gaseous MgHCl, name: chlorohydridomagnesium by binary-encounter-Bethe (BEB) theory on G0W0 levels//ωB97X-D3(BJ) (remark: not checked against measurements) -> electron-impact ionization rate constant (Maxwellian EEDF, T_e = 2 eV) 2.2e-16 m³/s, electron-impact ionization rate constant (Maxwellian EEDF, T_e = 3 eV) 1.9e-15 m³/s, electron-impact ionization rate constant (Maxwellian EEDF, T_e = 5 eV) 1.2e-14 m³/s, electron-impact ionization rate constant (Maxwellian EEDF, T_e = 10 eV) 5.9e-14 m³/s
isolated Al adatom on Au(111) under 3% biaxial compressive strain by transition-state theory on RPBE with r2SCAN+rVV10's prefactor (remark: not checked against measurements; the prefactor is assumed, and may be tenfold off) -> adatom-surface atom exchange rate per path at 25 °C 2.7e+10 s⁻¹, adatom-surface atom exchange rate per path at 100 °C 7.2e+10 s⁻¹
Ni at the Σ5 (001) twist GB in fcc Cu, solute coverage of one atom per 0.64 nm² by DFT (PBEsol) (remark: the same calculation in r2SCAN missed its lab check) -> energy change on moving the solute from a substitutional site in bulk Cu to the most stable segregation site 0.02 eV
Ge, N(Ge)–In(Ge), at the measured lattice, charge 0, atom: Ge with 1 N at 2.06 Å and 3 Ge at 2.48 to 2.52 Å, 2.1 Å from the defect by r2SCAN ΔSCF (remark: such values missed their lab check; one k-point can split like atoms by about 0.3 eV) -> initial-state Ge 2p binding-energy shift with respect to the pristine crystal 0.54 eV
amorphous Si40O40N18C10H14 cell representing SiOCN with 11 at.% H, reaction Si-O + HCl → Si-Cl + H-O of one molecule with one Si-O bond, attack on Si bonded to 3 O and 1 N, cleaving one typical 1.62 Å bond to O that bridges 2 Si at 120° by rev-vdW-DF2 on r2SCAN+rVV10 geometries (remark: the same calculation in r2SCAN+rVV10 missed its lab check on reaction energies; the glass is a bond-switching model; the attacked bond doesn't fully break) -> ΔE_rxn (vs. free molecule + empty glass, negative = favourable) 1.45 eV
MoN (Pnma, orthorhombic), N-site Au by DFT (r2SCAN) -> Bader charge on Au -0.84 e, local magnetic moment on Au 0 Bohr magnetons, relaxation volume ΔV_rel 16.3 Å³, shortest gold-molybdenum distance 2.44 Å, shortest gold-nitrogen distance 2.85 Å
bixbyite In2O3 (Ia-3), Vac(O)–Hf(In), In site with O coordination number 6 and average bond distance 2.19 Å, supercell moment 0 μB for charge +3, 1 μB for charge +2 by hybrid DFT (HSE06) (remark: the pair isn't bound at some charges; the host also self-traps holes; such values missed their lab check) -> 0 K emission peak width (FWHM) for capture of a VBM hole by the +2 charge state 0.41 eV
corundum (Al2O3), Si(Al)–C(O), charge +1, C1 symmetry, atom: the defect's C, with 1 Si and 3 Al as neighbours by DFT (r2SCAN) -> Einstein frequency along the stiffest axis (all other atoms fixed) 847 1/cm, Einstein-oscillator wavenumber ν̃_E for one atom vibrating along its second-stiffest axis in an otherwise rigid lattice 589 1/cm, Einstein wavenumber along the softest principal axis (all other atoms fixed) 446 1/cm
polar orthorhombic (Pca21) HfO2 with Sr on 6.25% of the cation sites and Ta on 12.5% of the cation sites, stress-free, one quasi-random Hf26Ta4Sr2O64 cell, uniform polarization reversal through the tetragonal structure by r2SCAN+rVV10 -> average anion displacement relative to the cations 0.548 Å, effective charge per anion over the polarization reversal path -1.95 e
monoclinic HfO2 (P2_1/c), Sr(Hf)–C(O), lowest-energy structure taken separately for each charge by DFT (r2SCAN) (remark: its two charges lie on unlike sites or axes; not checked against measurements) -> (−/2−) CTL above the VBM 2.88 eV, pressure coefficient of ε(-1/-2) − E_V 2 meV/GPa, d[E_C − ε(-1/-2)]/dP 4 meV/GPa
β-Ga2O3 (C2/m), Be on Ga's site next to interstitial Li, charge +1, spin 1/2, on the Ga site with 4 O at a mean 1.84 Å, about Cs symmetry, nucleus: O with 1 Li at 1.97 Å and 2 Ga at 2.07 to 2.08 Å, with the most spin by PBEsol on HSE06 geometries -> isotropic ¹⁷O hyperfine constant A_iso -22.1 MHz, anisotropic ¹⁷O hyperfine coupling constant b (A∥ = a + 2b) -83.0 MHz, nuclear quadrupole coupling constant of ¹⁷O -8.74 MHz, atomic spin population (Voronoi partitioning) 0.562 electrons
gas-phase ligand exchange TiH(N(CH3)2)2Cl + SiH4 → TiH2(N(CH3)2)2 + SiH3Cl by ωB97X-D3(BJ) -> ΔS_TS (298 K, 1 bar, singlet, step 1 of 2, vs. separated reactants) -158.2 J/(mol K), vibrational zero-point term in H(TS) − H(separated reactants) for elementary step 1 of 2 along the singlet route 7.0 kJ mol⁻¹
decomposition of surface-bound SiH2I2 to surface-bound SiHI2 and H on Si-terminated IrSi(011) (b < a < c) bearing an I precoverage of 8.3 per nm², A = 1.57 nm² by RPBE//rev-vdW-DF2 (remark: not checked against measurements; the layer rearranges into a higher form than its reference, and a lower one may exist; an adsorbed state may be short-lived) -> reaction energy relative to isolated adsorbed species, without coadsorbate interactions 1.70 eV
interstitial C near the SiO2/4H-SiC interfaces on both polar faces (model 3), 5.4 Å deep on the 4H-SiC side of interface 2, C-face 4H-SiC(000-1)/SiO2, 1 C + 2 Si bonds at q = +2, 4 Si bonds at q = -2 by TASK (remark: one site in one model; the defect moves or rebonds away from this site; its depth differs with its charge; the same calculation in HSE06 missed its lab check) -> Hubbard U of the defect level, U_eff, with q = -1 as the middle charge state 0.13 eV
TiSi2(131) surface step SiF3CH3(ad) → SiF2CH3(ad) + F(ad) (Strukturbericht C54, Si/Ti-terminated, cell edges a < b < c) by rev-vdW-DF2 (remark: this method missed its lab check; DFT didn't follow the whole path) -> forward activation barrier from the adsorbed reactant 0.31 eV, E_a,app (from the gas-phase reactant) -0.48 eV
Nb adatom at a close-packed Pt(100) step by transition-state theory on RPBE with r2SCAN+rVV10's prefactor (remark: the same calculation in r2SCAN+rVV10 missed its lab check on barriers; the adatom is metastable, as it's lower once it enters or rearranges the surface) -> per-path rate constant for interlayer hopping down the step at 25 °C 3.7e-21 s⁻¹, per-path rate constant for interlayer hopping down the step at 100 °C 1.6e-14 s⁻¹, per-path rate constant for interlayer hopping down the step at 250 °C 5.9e-07 s⁻¹, per-path rate constant for interlayer hopping down the step at 400 °C 0.0091 s⁻¹
Ta(NtBu)(NEt2)3 adsorbed on Si(100)-(2×1), with one NH2 and one H on each dimer, and every NH2 on the same side of the row, associative (non-dissociative) adsorption at 0.42 nm⁻² by r2SCAN+rVV10 -> net atoms-in-molecules (Bader) charge on the adsorbate -0.01 e, adsorption-induced vacuum level shift -0.20 eV
MoF5 adsorbed on the silicon-terminated (112) face of tetragonal MoSi2 already covered with 5.6 iodine atoms per square nanometer, A = 1.24 nm² by rev-vdW-DF2 (remark: the surface itself rearranges; the layer rearranges into a higher form than its reference, and a lower one may exist; the search may have missed a lower arrangement of the layer) -> net QTAIM charge on the adsorbate -0.83 e, ΔΦ (after minus before adsorption) 0.30 eV, upper end of the adsorbate's harmonic vibrational spectrum 673 1/cm
hydroxylated (101) face of α-cristobalite SiO2 with 4.9 OH nm⁻² present as single silanols, band of the symmetric N-H stretch of NH2 bonded to Hf (one mode per cell) at the reacting site after the step O-HfI3* + NH3 → O-HfI2(NH2)* + HI (earlier: HfI4 binds at O-H and loses I as HI), simulation cell of 1.6 nm² by DFT (PBEsol) (remark: not checked against measurements; another conformer than in r2SCAN+rVV10; the product may have lower forms) -> infrared intensity per cell for polarization perpendicular to the surface 0.3 km/mol
amorphous ternary oxide containing gallium and zinc in a mole ratio of 1 to 1, O atom (neighbours Ga at 1.80 Å (which has 4 O), Ga at 1.84 Å (4 O), Zn at 2.30 Å (3 O); 3.47 Å from the defect) at an O vacancy holding one H (charge -1; as H on metal; the missing O was bonded to 1 Ga and 3 Zn; nearest metals Zn at 1.7 Å, Ga at 1.7 Å, Zn at 1.8 Å, Zn at 2.1 Å and Zn at 3.7 Å) by HSE06 on r2SCAN geometries (remark: such values missed their lab check; a learned potential made the glass; it may ionize in a larger cell; metals trap two of the electrons) -> NQCC C_Q for ¹⁷O -5.25 MHz, η_Q 0.78
hexagonal La2O3 (P-3m1), Si on La's site next to Sr on La's site, charge -2 by DFT (r2SCAN) (remark: such values missed their lab check, which had only other elements) -> initial-state La 3d BE shift vs. pristine bulk (one atom, 2.9 Å from defect center) -0.03 eV, initial-state La 3d BE shift vs. pristine bulk (one atom, 3.1 Å from defect center) -0.23 eV, initial-state La 3d BE shift vs. pristine bulk (one atom, 3.8 Å from defect center) -0.36 eV, initial-state La 3d BE shift vs. pristine bulk (one atom, 4.5 Å from defect center) -0.52 eV, initial-state La 3d BE shift vs. pristine bulk (one atom, 4.8 Å from defect center) -0.07 eV, initial-state La 3d BE shift vs. pristine bulk (one atom, 4.9 Å from defect center) -0.20 eV
V_O + H near the interface of amorphous Al2O3 on single-layer WSe2, z = 1.7 Å into amorphous Al2O3, with z = 0 at interface 1 by HISS (remark: one site in one model; shallow levels aren't counted) -> stable charge state across the band gap of monolayer WSe2 1 e
NH2/NH-terminated β-Si3N4(0001) with 6.0 NH2 nm⁻² and 6.0 NH nm⁻², Mo atom (in a molecule with no bond to the surface; bonded to 4 N) of intact adsorbed Mo(NtBu)2(NMe2)2, surface coverage 0.67 nm⁻² by HSE06 ΔSCF on r2SCAN+rVV10 geometries (remark: its lab check passed, but had no case like this; its calibration, in a metal, may not carry over; less sure for a transition metal in a compound) -> Mo 3d5/2 binding energy (referenced to the vacuum level of the adsorbate-free surface, calibrated to one measured line) 235.25 eV
RhSi (Pnma), interstitial Br, another low site, Br takes a site of Si and pushes that atom out, Br next to 6 Rh and 3 Si, host Si displaced off the lattice sites, 0.09 Å from the nearest ideal Si site by DFT (r2SCAN) -> lowest of the three local vibrational mode energies of Br (host atoms fixed) 19 meV, energy quantum of the second-highest of the three localised bromine vibrations with the host held fixed 23 meV, energy of the highest of the three local vibrational modes of Br in a frozen host lattice 23 meV
the product complex of the gas-phase ligand exchange Rh(hfac)(CO)2 + Zn(C2H5)2 → Rh(C2H5)(CO)2 + Zn(C2H5)(hfac), singlet; hfac: hexafluoroacetylacetonate by r2SCAN-D4//ωB97X-D3(BJ) (remark: not checked against measurements) -> enthalpy at 298 K with respect to the infinitely separated reactants -87.7 kJ mol⁻¹
anatase TiO2 (I41/amd), Cr on Ti's site, net spin 1 μB at charge +1 and 2 μB at charge 0 by DD-r2SCAN + one-dimensional multiphonon theory with HSE06 coupling (remark: the host also self-traps holes; such values missed their lab check badly, and real capture can be far faster) -> direct non-radiative multiphonon capture cross-section for holes at 300 K, defect initially in charge state 0 2.2e-16 cm²
BN (F-43m), Mg on B's site next to interstitial H, charge +1, spin 1/2, about Cs symmetry, nucleus: H with 1 N at 1.00 Å, part of the defect, 3.92 Å from the atom with the most spin by hybrid DFT (HSE06) (remark: probably depends on the cell's size) -> ¹H Fermi contact coupling -0.98 MHz, axial component b of the ¹H hyperfine tensor (with A∥ = a + 2b) 0.72 MHz, atomic spin population (Voronoi partitioning) 0.000 electrons
monoclinic ZrO2 (P21/c), Li on Zr's site, charge -2, spin 1/2, about C1 symmetry, nucleus: O with 2 Zr at 2.17 to 2.23 Å and 1 Li at 2.18 Å, with the most spin by hybrid DFT (HSE06) (remark: this charge is never the stable one) -> isotropic ¹⁷O hyperfine constant A_iso -40.7 MHz, anisotropic ¹⁷O hyperfine coupling constant b (A∥ = a + 2b) -130 MHz, nuclear quadrupole coupling constant of ¹⁷O -15.7 MHz, quadrupolar asymmetry parameter η_Q 0.08, atomic spin population (Voronoi partitioning) 0.900 electrons, s-orbital spin population in the atom's PAW sphere 0.012 electrons
reaction Al(C2H5)3* → Al(C2H5)2* + C2H5* on Al/Sc-terminated Al3Sc(111) precovered with 2.5 (MeCp) per nm², A = 2.03 nm² by rev-vdW-DF2 (remark: this method missed its lab check on clean surfaces' barriers; the layer rearranges into a higher form than its reference, and a lower one may exist; may include a further rebuilding of the surface; it binds differently on the clean surface; the clean surface's cell may differ in width) -> E_TS(covered) − E_TS(clean), both relative to the gas phase 1.45 eV
gas-phase dissociative ionization e⁻ + PtCp(OH) → PtCp⁺ + OH + 2 e⁻ by CCSD(T)//ωB97X-D3(BJ) (remark: not checked against measurements; a ground state's spin is unsure) -> 0 K thermochemical threshold energy 10.93 eV
amorphous In-Ga-Zn oxide (In:Ga:Zn = 3:1:2), O atom (of those within 4 Å) whose 1s level changes most at an O vacancy holding one H (charge -1; with two electrons trapped on metals) by DFT (r2SCAN) (remark: such values missed their lab check; a learned potential made the glass; most sites may ionize in a larger cell; some sites aren't minima in HSE06; some sites include a lasting rearrangement of the glass; most sites are probably less stable than at charge +1) -> average magnitude of C_Q = e²qQ/h for ¹⁷O over the 3 sites with a bonding environment of 2 In and 1 Zn 4.87 MHz
RuO(chd)* → RuO* + chd* on the Ru(0001) surface, chd: 1,3-cyclohexadiene by harmonic transition-state theory on optB88-vdW//rev-vdW-DF2 (remark: the same calculation in rev-vdW-DF2 missed its lab check on barriers; an adsorbate's ring lies on the surface, and has nearly left its metal; the barrier may be too low, as DFT didn't follow the whole path) -> log10 of the forward rate coefficient in s⁻¹ at 200 °C 3.5, log10 of the forward rate coefficient in s⁻¹ at 300 °C 5.2, log10 of the forward rate coefficient in s⁻¹ at 400 °C 6.4